Computed values

With HSE06+D3(BJ), we obtain for P_S (site 1 of 3) in ordered In0.625Ga0.375Se0.625S0.375 (P3m1) (1 in 9) (remark: doubtful) a net spin moment of the cell of 1 μB.

Calculations on Fe2Te (P-3m1) with HSE06+D3(BJ) yield a magnetic moment of 2.0 μB per atom.

With HLE17, we obtain for LaAsP(001) surface (P2_1/c) (10.1 Å film) an electron affinity of 4.0 eV.

With AM05, we obtain for Ru_Al (site 1 of 3) in WAl5 (P6_322) (1 in 40) a density of states within about 0.4 eV of the Fermi level of 0.300 states/eV per atom.

Calculations on ScAgGa(100) surface (Immm) (6.7 Å film) with vdW-DF2 yield a work function of 4.1 eV.

With PBEsol, we obtain for Li2PbGeSe4(100) surface (I-42m) (6.8 Å film) an ionization energy of 6.1 eV.

Calculations on Sr2AgGa3 (Fmmm) with HISS yield a density of states within about 0.4 eV of the Fermi level of 0.447 states/eV per atom.

With HSE03, we obtain for Zr2TiS4Se2 (Cm) a calculated smallest direct gap of 1.071 eV.

Calculations on CuCN2 (Cmcm) with PBEsol yield a density of states within about 0.4 eV of the Fermi level of 0.311 states/eV per atom.

Calculations on Sr_Ca in CaIrAl4Si2 (P4/mmm) (1 in 4) with rMS-RPBEl (remark: doubtful: it includes the strain energy of another functional's geometry) yield a substitution energy of -0.1 eV.

With r2SCAN, we obtain for CoNi4 (I4/m) a lattice constant a of 5.494 Å, a lattice constant c of 3.495 Å, a density of 9.248 g/cm³, a mean distance to the nearest neighbour of 2.445 Å and a mean distance from Co to its 12 nearest neighbours of 2.458 Å.

With GAM, we obtain for V_Bi (q = 0) in Sc2Cu2Bi (P4/mbm) (30-atom cell, from the pure elements) (remark: doubtful: it includes the strain energy of another functional's geometry) a formation energy of 2.7 eV.

With r2SCAN, we obtain for Ba3In5 (P63/mmc) a lattice constant a of 6.386 Å and a lattice constant c of 15.46 Å.

With HSE06, we obtain for an atomically thin sheet of PtSSe (remark: doubtful) an electron affinity of 4.6 eV.

Calculations on Zr_Fe in Heusler Co2FeSi (1 in 8) with r2SCAN yield a density of states within about 0.4 eV of the Fermi level of 0.363 states/eV per atom, a spin polarisation near the Fermi level of -1.68 %, a net spin moment of the cell of 43.87 μB and a largest spin moment on one atom of 3.080 μB.

With PBEsol, we obtain for a (100) film of PdAg4Sn (about 9 Å thick (on the ordered crystal's own axes)) (remark: doubtful) a work function of 4.4 eV.

Calculations on Ti2CrCN2 (Immm) with r2SCAN yield a lattice constant a of 2.995 Å, a lattice constant b of 4.219 Å and a lattice constant c of 8.990 Å.

Calculations on Cd_Ga (site 1 of 2) in Zn3Ga2Ge3N8 (Cmm2) (1 in 4) with PBEsol yield a density of states within about 0.4 eV of the Fermi level of 0.107 states/eV per atom.

With PBEsol, we obtain for La4BBrCl4 (C2/m) a calculated band gap of 0.0 eV.

Calculations on Na3GaI4(100) surface (I4/mmm) (12.8 Å film) with HSE06 yield an electron affinity of 2.1 eV.

Calculations on CaYO2Cl (C2/m) with HSE06 yield a lattice constant a of 12.12 Å, a lattice constant b of 3.979 Å and a lattice constant c of 7.950 Å.

With PBEsol, we obtain for a (100) thin film of RhAs (about 11 Å thick) a work function of 4.9 eV.

With r²SCAN+D4, we obtain for S substituting for Se in CdZnSe2 (I-42d) (1 in 16) (remark: doubtful: it includes the strain energy of another functional's geometry) a substitution energy of -0.3 eV.

Calculations on Pb7GaSn (P312) with optB86b-vdW yield a density of states within about 0.4 eV of the Fermi level of 0.443 states/eV per atom.